Cs2Rb3LiF6 [C2]; r2SCAN; average nearest-neighbor distance at the 5-coordinate Rb site: 2.682 Å